Computed values

formula, space group, system, method, result
Na4 S1 Se1, "P4/mmm, No. 123", +1% equibiaxial strain in (001), PET-MAD-S 1.6 (machine-learned potential), "energy relative to the unstrained cell 0.840 meV/atom; mean in-plane stress, positive in tension 0.545 GPa"
Al1 In1 O3, "R3c, No. 161", +1.5% equibiaxial strain in (11-20), PET-MAD-S 1.6+D3(BJ) (machine-learned potential), "energy relative to the unstrained cell 4.876 meV/atom; mean in-plane stress, positive in tension 5.041 GPa"
Ge1 Pt3 Si3 Ti1, "Pm, No. 6", +2% [010] uniaxial strain, MACE-MPA-0 (machine-learned potential), "energy relative to the unstrained cell 1.332 meV/atom; uniaxial stress, positive in tension 1.391 GPa"
Ba1 Ca1 O6 Ti2, "P4mm, No. 99", -2% equibiaxial strain in (001), MACE-MPA-0 (machine-learned potential), "energy relative to the unstrained cell 1.778 meV/atom; mean in-plane stress, positive in tension -0.392 GPa"
Ba1 Gd1, "Pm-3m, No. 221", "under biaxial strain of +2% in the (001) plane, other dimensions fixed", SevenNet-0 (machine-learned potential), "energy relative to the unstrained cell 3.132 meV/atom; mean in-plane stress, positive in tension 0.502 GPa"
N2 O1 Ti2, "Cc, No. 9", -1.2% equibiaxial strain in (001), PBE, "energy relative to the unstrained cell 4.443 meV/atom; mean in-plane stress, positive in tension -5.420 GPa"
In2GaP3, P3m1, "+1.5% biaxial strain in the (0001) plane, other dimensions held", GFN1-xTB (tight binding), "energy relative to the unstrained cell 5.365 meV/atom; mean in-plane stress, positive in tension 2.225 GPa"
hexagonal trisodium antimonide, -, +0.75% equibiaxial strain in (0001), PET-OMAD-S (machine-learned potential), "energy relative to the unstrained cell 0.540 meV/atom; mean in-plane stress, positive in tension 0.392 GPa"
Li2PdP2O7, Imma, +2.25% uniaxial strain along [100], PBE, "energy relative to the unstrained cell 0.367 meV/atom; uniaxial stress, positive in tension 0.532 GPa"
aluminium nitride, -, -0.5% equibiaxial strain in (0001), MEAM (force field), "energy relative to the unstrained cell 0.582 meV/atom; mean in-plane stress, positive in tension -1.815 GPa"
rock-salt carborundum, "Fm-3m, No. 225", +2% equibiaxial strain in (001), non-SCC DFTB (tight binding), "energy relative to the unstrained cell 39.71 meV/atom; mean in-plane stress, positive in tension 26.35 GPa"
Ge1 Mg2 O6 Sn1, "Cm, No. 8", -0.8% equibiaxial strain in (100), rigid-ion Morse (force field), "energy relative to the unstrained cell 0.957 meV/atom; mean in-plane stress, positive in tension -1.652 GPa"
Cd3 Hg1 S4, "P3m1, No. 156", -1% [11-20] uniaxial strain, Stillinger-Weber (force field), "energy relative to the unstrained cell 0.748 meV/atom; uniaxial stress, positive in tension -0.967 GPa"
W5GeSi2, Ima2, "+2.4% biaxial strain in the (100) plane, other dimensions held", PBEsol, "energy relative to the unstrained cell 32.76 meV/atom; mean in-plane stress, positive in tension 14.45 GPa"
Ba2 Ca1 O12 Sr1 Ti4, "I4/mmm, No. 139", -3% equibiaxial strain in (110), rigid-ion Morse (force field), "energy relative to the unstrained cell 25.91 meV/atom; mean in-plane stress, positive in tension -11.79 GPa"
Ge5 Si1 Sn4, "Imm2, No. 44", +1.5% equibiaxial strain in (001), GFN1-xTB (tight binding), "energy relative to the unstrained cell 3.176 meV/atom; mean in-plane stress, positive in tension 1.119 GPa"
zirconium titanate, "Cmmm, No. 65", -1.6% equibiaxial strain in (100), SevenNet-0+D3(BJ) (machine-learned potential), "energy relative to the unstrained cell 9.103 meV/atom; mean in-plane stress, positive in tension -7.952 GPa"
zinc-blende ZnSe, F-43m, +3% biaxial strain in the (111) plane, PBE, "energy relative to the unstrained cell 14.21 meV/atom; mean in-plane stress, positive in tension 3.188 GPa"
SnSiGe, Cm, +0.8% biaxial strain in the (100) plane, SevenNet-l3i5 (machine-learned potential), "energy relative to the unstrained cell 1.015 meV/atom; mean in-plane stress, positive in tension 0.768 GPa"
B2 nickel monoaluminide, -, +1% equibiaxial strain in (001), MEAM (force field), "energy relative to the unstrained cell 0.750 meV/atom; mean in-plane stress, positive in tension 0.760 GPa"
Mo1 S1 Te1, -, "2D form, isotropic in-plane strain of +3%", PET-MAD-S 1.6 (machine-learned potential), "energy relative to the unstrained cell 22.17 meV/atom; mean in-plane stress, positive in tension 3.459 N/m"
S4 Sn3 Te4 Ti1, "C2/m, No. 12", sheared by +3.6% between the [100] and [010] axes, MACE-MPA-0 (machine-learned potential), energy relative to the unstrained cell 1.523 meV/atom; shear stress 0.472 GPa
Al2 B3 N5, "R3m, No. 160", +3% [0001] uniaxial strain, SevenNet-0 (machine-learned potential), "energy relative to the unstrained cell 12.71 meV/atom; uniaxial stress, positive in tension 16.93 GPa"
rutile SnO2, P42/mnm, -1.2% biaxial strain in the (110) plane, PBEsol, "energy relative to the unstrained cell 6.041 meV/atom; mean in-plane stress, positive in tension -6.595 GPa"
purple plague (gold dialuminide), "Fm-3m, No. 225", "uniaxial [111] strain of +1%, laterally clamped", EAM (force field), "energy relative to the unstrained cell 0.118 meV/atom; uniaxial stress, positive in tension 0.207 GPa"
eta-AuSn4, "Ccce, No. 68", -2.25% equibiaxial strain in (001), PET-OMAD-S (machine-learned potential), "energy relative to the unstrained cell 6.953 meV/atom; mean in-plane stress, positive in tension -2.074 GPa"
Al2 C3 Hf5, "R-3m, No. 166", -2.4% [11-20] uniaxial strain, PET-OMAD-S (machine-learned potential), "energy relative to the unstrained cell 7.140 meV/atom; uniaxial stress, positive in tension -6.178 GPa"
Br2 Cl1 Cs1 Pb1, "P4/mmm, No. 123", +1% equibiaxial strain in (110), AM05, "energy relative to the unstrained cell 0.962 meV/atom; mean in-plane stress, positive in tension 0.380 GPa"
zinc-blende CdS, F-43m, "+1.5% uniaxial strain along [111], other dimensions held", revPBE+D3, "energy relative to the unstrained cell 1.717 meV/atom; uniaxial stress, positive in tension 1.419 GPa"
gallium monoarsenide, -, +2% equibiaxial strain in (001), bond-order (force field), "energy relative to the unstrained cell 6.778 meV/atom; mean in-plane stress, positive in tension 2.351 GPa"
Al2 N1 P1, "P3m1, No. 156", -1.2% equibiaxial strain in (0001), PBEsol, "energy relative to the unstrained cell 2.751 meV/atom; mean in-plane stress, positive in tension -2.462 GPa"
monoclinic LiVO3, C2/c, "+3% uniaxial strain along [001], other dimensions held", PET-MAD-S 1.6 (machine-learned potential), "energy relative to the unstrained cell 3.398 meV/atom; uniaxial stress, positive in tension 3.129 GPa"